First-principles data

* PdS (P42/mmc, tetragonal), (101) facet, 9.1 Å thick film: r2SCAN+rVV10 surface energy γ 0.93 J/m²